First-principles data

[transition-state theory on r2SCAN+rVV10] bare (110) face of tungsten, reaction Hf(NEtMe)4 → C12H31HfN4* + H* (by C-H scission; Hf(NEtMe)4 = tetrakis(ethylmethylamido)hafnium) at a full inhibitor layer of acetic acid (bound by AcOH → C2H3O2* + ½ H2; 7.4 per nm²), less one molecule per cell,, cell footprint 1.48 nm², gas pressure set to 10 Pa (remark: not checked against measurements; an unconfirmed saddle; assumes that the H is carried off; with estimated vibrations): log10(r_net / s⁻¹) per site at 150 °C, competing reactions neglected = -20.5, log10(r_net / s⁻¹) per site at 250 °C, competing reactions neglected = -18.0, log10(r_net / s⁻¹) per site at 350 °C, competing reactions neglected = -16.3